1. Cd<sub>2</sub>HgBeS<sub>4</sub> [R3m]: SevenNet-l3i5 (machine-learned potential) (remark: without LO-TO splitting) highest Γ-point phonon frequency 573 1/cm
2. Sr<sub>4</sub>SeTe<sub>3</sub> [Cmmm]: PET-OMAD-S (machine-learned potential) (remark: without LO-TO splitting) highest Γ-point phonon frequency 157 1/cm
3. KRhTe2 [P-3m1]: PET-MAD-S 1.6 (machine-learned potential) (remark: without LO-TO splitting) highest Γ-point phonon frequency 195 1/cm
4. tetragonal PtS, -1% uniaxial strain along [100]: r2SCAN (remark: without LO-TO splitting) highest Γ-point phonon frequency 474 1/cm
5. WAu<sub>2</sub>S<sub>4</sub> [I-42m]: optB88-vdW (remark: without LO-TO splitting) highest Γ-point phonon frequency 417 1/cm
6. InNiLa<sub>2</sub>C [P4/mmm]: PBEsol (remark: without LO-TO splitting) highest Γ-point phonon frequency 764 1/cm
7. MnPd<sub>5</sub> [Cmmm]: SevenNet-l3i5 (machine-learned potential) (remark: without LO-TO splitting) highest Γ-point phonon frequency 204 1/cm
8. ZnMgO<sub>2</sub> [P-4m2], +1% biaxial strain in the (001) plane: PBEsol (remark: without LO-TO splitting) highest Γ-point phonon frequency 596 1/cm
9. CoCu<sub>2</sub>Ba<sub>2</sub>O<sub>2</sub>S<sub>2</sub> [I4/mmm], at 12 GPa: r2SCAN (remark: without LO-TO splitting) highest Γ-point phonon frequency 588 1/cm
10. CrB-type NbB, +4.5% shear strain between [001] and [010]: PET-OMAD-S (machine-learned potential) (remark: without LO-TO splitting) highest Γ-point phonon frequency 627 1/cm
11. NiPdGe [P4/nmm], -1.5% biaxial strain in the (110) plane: PBEsol (remark: without LO-TO splitting) highest Γ-point phonon frequency 318 1/cm
12. Al<sub>2</sub>Zn<sub>2</sub>Se<sub>3</sub>Te<sub>2</sub> [P-3m1]: PET-OMAD-S+D3(BJ) (machine-learned potential) (remark: without LO-TO splitting) highest Γ-point phonon frequency 468 1/cm
13. Bi<sub>3</sub>AuCo [P2<sub>1</sub>/m], +1% biaxial strain in the (001) plane: PET-OMat-S (machine-learned potential) (remark: without LO-TO splitting) highest Γ-point phonon frequency 198 1/cm
14. LiGaSSe [I212121]: SevenNet-0 (machine-learned potential) (remark: without LO-TO splitting) highest Γ-point phonon frequency 296 1/cm
15. ZnSiAs<sub>2</sub> [R3m], at 6 GPa: LDA (remark: without LO-TO splitting) highest Γ-point phonon frequency 467 1/cm
16. ScPS2Se2 [C2]: PBEsol (remark: without LO-TO splitting) highest Γ-point phonon frequency 553 1/cm